Calculated properties

1. V_O–2H complex near the interface of m-HfO2(001) on a-SiO2, located in the monoclinic-phase HfO2, 0.5 Å off interface #2: TASK (remark: one site in one model; a metastable level in HSE06; the passivant doesn't stay bonded at the defect; a nearby site is lower; a lower state of another sort isn't counted; includes a wider rearrangement of the stack; the same calculation in HSE06 missed its lab check) +4/+3 transition energy with respect to the valence-band top of monoclinic HfO2 2.32 eV, +3/+2 transition energy with respect to the valence-band top of monoclinic HfO2 1.25 eV